Simulation summary

- NbSi₂ (niobium disilicide) (P6₂22), Sc diffusing by the vacancy mechanism, on Nb's site, paired with a vacancy of Nb: RPBE on r2SCAN geometries (remark: not checked against measurements) solute–vacancy binding energy (positive = attractive) 0.14 eV
- VN (vanadium mononitride) (P6̄m2), Pd diffusing by the vacancy mechanism, on N's site, paired with a vacancy of N: PBEsol on r2SCAN geometries (remark: not checked against measurements; the host rearranges differently round the pair and the lone vacancy) solute–vacancy binding energy (positive = attractive) 1.04 eV
- RuSi (ruthenium monosilicide) (Pm3̄m), Cu diffusing by the vacancy mechanism, on Ru's site, paired with a vacancy of Ru: optB86b-vdW on r2SCAN geometries (remark: not checked against measurements) solute–vacancy binding energy (positive = attractive) 0.08 eV
- Ni3Si (Pm-3m), Fe migration by the vacancy mechanism, on Ni's site, paired with a vacancy of Ni: optB86b-vdW on r2SCAN geometries (remark: not checked against measurements) solute–vacancy binding energy (positive = attractive) 0.01 eV
- MoC (molybdenum monocarbide) (P6̄m2), In diffusing by the vacancy mechanism, on C's site, paired with a vacancy of C: r²SCAN (remark: not checked against measurements) solute–vacancy binding energy (positive = attractive) 0.48 eV
- RuAl (Pm-3m), Cr migration by the vacancy mechanism, on Ru's site, paired with a vacancy of Ru: optB86b-vdW on r2SCAN geometries (remark: not checked against measurements) solute–vacancy binding energy (positive = attractive) 0.05 eV
- TiN (titanium mononitride) (Fm3̄m), Sn diffusing by the vacancy mechanism, on N's site, paired with a vacancy of N: optB86b-vdW on r2SCAN geometries (remark: not checked against measurements) solute–vacancy binding energy (positive = attractive) 0.25 eV
- Ru2Al3 (I4/mmm), Ti migration by the vacancy mechanism, on Al's site, paired with a vacancy of Al: optB86b-vdW on r2SCAN geometries (remark: not checked against measurements; a lower, disordered structure isn't counted) solute–vacancy binding energy (positive = attractive) -0.02 eV
- ZrC (zirconium monocarbide) (Fm3̄m), Sb diffusing by the vacancy mechanism, on C's site, paired with a vacancy of C: optB86b-vdW on r2SCAN geometries (remark: not checked against measurements) solute–vacancy binding energy (positive = attractive) 0.21 eV
- WSi2 (I4/mmm), Sb migration by the vacancy mechanism, on Si's site, paired with a vacancy of Si: PBEsol on r2SCAN geometries (remark: not checked against measurements; may not be converged with the cell's size) solute–vacancy binding energy (positive = attractive) 1.01 eV
- TaB₂ (tantalum diboride) (P6/mmm), Ca diffusing by the vacancy mechanism, on Ta's site, paired with a vacancy of Ta: PBEsol on r2SCAN geometries (remark: not checked against measurements) solute–vacancy binding energy (positive = attractive) -0.01 eV
- PtAl₂ (platinum dialuminide) (Fm3̄m), Fe diffusing by the vacancy mechanism, on Al's site, paired with a vacancy of Al: PBEsol on r2SCAN geometries (remark: not checked against measurements) solute–vacancy binding energy (positive = attractive) -0.02 eV
- Ni2Al3 (P-3m1), Zr migration by the vacancy mechanism, on Ni's site, paired with a vacancy of Ni: PBEsol on r2SCAN geometries (remark: not checked against measurements; a lower resting form in this method isn't counted; the host rearranges differently round the pair and the lone vacancy; in the lowest pair an atom of Al has filled the Ni vacancy and left its own site empty) solute–vacancy binding energy (positive = attractive) 0.36 eV
- MoN (molybdenum mononitride) (Pnma), Pd diffusing by the vacancy mechanism, on Mo's site, paired with a vacancy of Mo, axes b < c < a: optB86b-vdW on r2SCAN geometries (remark: not checked against measurements; the perfect host can distort, which makes this less sure; a structure wasn't relaxed in its final electronic state) solute–vacancy binding energy (positive = attractive) 0.26 eV
- TaSi2 (P6222), Os migration by the vacancy mechanism, on Ta's site, paired with a vacancy of Ta: RPBE on r2SCAN geometries (remark: not checked against measurements) solute–vacancy binding energy (positive = attractive) 0.37 eV
- TaN (tantalum mononitride) (P6̄m2), Sb diffusing by the vacancy mechanism, on Ta's site, paired with a vacancy of Ta: RPBE on r2SCAN geometries (remark: not checked against measurements) solute–vacancy binding energy (positive = attractive) 0.54 eV